Computed values

Ge substituting for Si (4-fold site) in Co3Si7 (Im-3m) (1 in 28) was studied in HSE, where its substitutional energy equals 0.4 eV. Within r2SCAN+rVV10, F at the O position (site 4 of 4) in Cl2MgO8 (P2_1/c) (sublattice concentration 1/32) is found to have a substitutional energy of -0.4 eV. Within PET-OMAD-S (machine-learned potential), Zr at the Ca position in AlCaGa2InIr (Pmma) (sublattice concentration 1/4) is found to have a substitutional energy of 0.8 eV. Hg at the Cu position in BiCs4Cu2Sb (Amm2) (sublattice concentration 1/8) was studied in r²SCAN (remark: doubtful), where its substitutional energy equals 0.0 eV. Within GGA-PBEsol, Si substituting for Ga in Ca3Ir2Ga (R-3c) (1 in 4) is found to have a substitutional energy of -0.6 eV. Within LDA, Al at the Sn position (next to 3 Si and 1 Sn) in ordered Sn0.3125Ge0.4375Si0.25 (P3m1) (sublattice concentration 1/15) (remark: doubtful: it includes the strain energy of another functional's geometry) is found to have a substitutional energy of -0.1 eV. Cd at the Al position (site 4 of 5) in Ca-Ag-Al compound Ca2AgAl7 (C222) (sublattice concentration 1/21) was studied in HSE, where its substitutional energy equals 0.1 eV. Nb at the Mo position in lanthanum molybdenum oxide (La2MoO5) (I4/m) (sublattice concentration 1/4) was studied in r²SCAN, where its substitutional energy equals -1.6 eV. Within HSE, Sb at the Si position in InLiO6Si2 pyroxene (sublattice concentration 1/8) (remark: doubtful: it includes the strain energy of another functional's geometry) is found to have a substitutional energy of 6.8 eV. Zr at the Ti position in titanium palladium silicide (TiPdSi) (Pnma) (sublattice concentration 1/8) was studied in r2SCAN-L, where its substitutional energy equals -0.4 eV. Within SOGGA, Au substituting for Zn (10-fold site) in ZrCu2Zn10 (P-1) (1 in 20) (remark: doubtful: it includes the strain energy of another functional's geometry) is found to have a substitutional energy of -0.2 eV. Fe at the Ni position (6-fold site) in Hf-Ni-Al compound HfNiAl (P-62m) (sublattice concentration 1/9) was studied in MACE-MPA-0 (machine-learned potential), where its substitutional energy equals 1.0 eV. Within r2SCAN+D3(BJ)+SOC, Se at the S position in palladium silver sulfide (Pd3AgS4) (P4_2/m) (sublattice concentration 1/16) (remark: doubtful: it includes the strain energy of another functional's geometry) is found to have a substitutional energy of 0.3 eV. B substituting for Si (site 4 of 8) in GeSi2 (Pm) (1 in 16) was studied in optB88-vdW (remark: doubtful), where its substitutional energy equals 0.8 eV. Be at the Si position in Mg2O4Si (P-3m1) (sublattice concentration 1/6) was studied in r²SCAN, where its substitutional energy equals 6.7 eV. Within HSE, Pd at the Au position (10-fold site) in Au-Cu-Sn compound Au2CuSn (R3m) (sublattice concentration 1/16) is found to have a substitutional energy of -0.8 eV. Sn substituting for Sb in CuSbSe (P213) (1 in 8) was studied in GGA-PBEsol, where its substitutional energy equals -0.5 eV. Within HSE, S at the N position in GeN2Ti3 (P6_3/mmc) (sublattice concentration 1/16) is found to have a substitutional energy of 2.7 eV. Within r²SCAN, Te at the As position (site 3 of 5) in ordered In0.75Ga0.25As0.625Sb0.375 (Pm) (sublattice concentration 1/10) is found to have a substitutional energy of 0.3 eV. Within optPBE-vdW, Ni at the Pd position (next to 2 Pd, 6 Ru and 4 Ta) in Ta-Ru-Pd compound Ta2Ru3Pd3 (Pmmm) (sublattice concentration 1/12) is found to have a substitutional energy of 0.1 eV. Si at the Ga position in Mg-Ga compound Mg8Ga (I4/mmm) (sublattice concentration 1/8) was studied in HSE, where its substitutional energy equals 0.5 eV. Bi at the Ge position (site 4 of 9) in Ge9Si2Sn (Cm) (sublattice concentration 1/27) was studied in AM05 (remark: doubtful: it includes the strain energy of another functional's geometry), where its substitutional energy equals 1.2 eV. Within r2SCAN+D3(BJ), Sc at the vanadium position in wolframite-type InO4V (P2/c) (sublattice concentration 1/4) is found to have a substitutional energy of 1.7 eV. Within GGA-PBEsol, I at the Te position (site 2 of 4) in gold gallium telluride (AuGa5Te8) (C2) (sublattice concentration 1/16) (remark: doubtful) is found to have a substitutional energy of 0.1 eV. Te at the Se position in Hf2S4Se2Sn (P-3m1) (sublattice concentration 1/8) was studied in r2SCAN+D3(BJ)-ATM, where its substitutional energy equals 0.8 eV. Ag substituting for Ti in FeB-type TiSi (Pnma) (1 in 16) was studied in AM05 (remark: doubtful: it includes the strain energy of another functional's geometry), where its substitutional energy equals 3.3 eV. Si at the N position (next to 4 Sc and 2 Y) in yttrium scandium indium nitride (YSc6InN8) (C2/m) (sublattice concentration 1/16) was studied in OFR2 (remark: doubtful: it includes the strain energy of another functional's geometry), where its substitutional energy equals 7.3 eV. Within r2SCAN+rVV10, Lu substituting for Hf (site 2 of 2) in Sr3CaHf4O12 (Pm) (1 in 8) (remark: doubtful: it includes the strain energy of another functional's geometry) is found to have a substitutional energy of 3.3 eV. Li at the Au position in L10 AuCu (P4/mmm) (sublattice concentration 1/16) was studied in r2SCAN+D3(BJ)+SOC (remark: doubtful: it includes the strain energy of another functional's geometry), where its substitutional energy equals -0.4 eV. Cr substituting for V in VCo3 (Pm-3m) (1 in 8) was studied in r²SCAN, where its substitutional energy equals 1.3 eV. Within HSE, Cl at the S position in CdCu2SSe3Si (Cm) (sublattice concentration 1/4) (remark: doubtful: it includes the strain energy of another functional's geometry) is found to have a substitutional energy of 1.7 eV. Within GGA-PBEsol, Eu at the La position in LaNaO8S2 (P-1) (sublattice concentration 1/4) is found to have a substitutional energy of 2.0 eV.